Calculations on the Ni2PtFe (100) surface in I-4m2, #119 (film 5.4 angstroms in thickness) with DFT-r2SCAN yield a N(E) within ~0.2 eV of EF of 0.932 states/eV per atom, a spin polarization ratio near the Fermi energy of -70.21 % and a highest spin magnetic moment among all atomic sites of 3.427 Bohr magnetons. With DFT-HSE06, we obtain for the InCu2Mg (11-20) surface in P6_3/mmc, #194 (film 10.9 angstroms in thickness) (remark: doubtful) a N(E) within ~0.2 eV of EF of 0.332 states/eV per atom. Calculations on the Mo6TaTi2 (010) surface in C2/m, #12 (film 6.6 angstroms in thickness) with DFT-r2SCAN yield an electron work function of 4.76 eV. With DFT (LDA), we obtain for Ti3Ru in Immm a polycrystalline transverse sound velocity of 3.344 km/s and a Debye characteristic temperature from elastic data of 453.7 K. Calculations on the (110) surface of Ca2Ti2SnO8 in C2/m (10.5 Å film) with DFT-PBEsol yield a computed direct band gap of 3.087 eV. Calculations on a La substitutional on Ba (site 3 of 3) in Y4Ba3O9 in R3, #146 (16.7% La-doped) with r2SCAN+D3(BJ) yield a net μ_spin per cell of 1 Bohr magnetons and a highest spin magnetic moment among all atomic sites of 0.085 Bohr magnetons. Calculations on Ga10Fe2TaHf in I4/mmm, #139 with PET-OMat-S (machine-learned potential) yield a G_VRH of 55.09 GPa, an E_Hill of 142.3 GPa, a max. Γ phonon freq. (computed cell) of 295.6 cm⁻¹, an energy relative to the composition-weighted average of TaFeGa5 and HfFeGa5 in their P4/mmm forms of 2.931 meV atom⁻¹, a polycrystalline Poisson's ratio ν (Hill average) of 0.291 and a longitudinal sound velocity vl (polycrystalline) of 4.642 km/s. Calculations on Pt3Pd3Co4Fe2 in Cm, #8 with DFT-r2SCAN yield a magnetic moment per atom of 1.31 μB/atom. With optB88-vdW, we obtain for HgCu2GeSe2Te2 in C2, #5 a N(E) within ~0.4 eV of EF of 0.156 states/eV per atom. With DFT-r2SCAN, we obtain for a neutral Rh antisite on the Co site in Al4CoRh2 in P4/mmm, #123 (supercell size: 28 atoms, reference: pure elements) a formation energy of -1.26 eV. Calculations on HfZr2Ti2N5 in Immm with r2SCAN+SOC (remark: doubtful: it includes the strain energy of another functional's geometry) yield an E_form of -1.89 eV/atom. With DFT-HSE06, we obtain for the Zn2SnCs2Te4 (010) surface in C2/m, #12 (film 6.7 angstroms in thickness) a computed direct band gap of 1.803 eV. Calculations on Ca2CdO3 in Immm with DFT-PBEsol yield a conduction-band effective mass of 0.34 m_0. With r2SCAN+SOC, we obtain for a neutral Mg-site vacancy in SnAgMg in I4/mmm, #139 (supercell size: 30 atoms, reference: pure elements) (remark: doubtful: it includes the strain energy of another functional's geometry) a formation energy of 0.87 eV. Calculations on GaAlSe3 in R3c with DFT-r2SCAN yield a conduction-band effective mass of 0.08 m_0. With r2SCAN+SOC, we obtain for a neutral Zr-site vacancy in ZrScSi in P-62m, #189 (supercell size: 27 atoms) a N(E) within ~0.4 eV of EF of 0.888 states/eV per atom.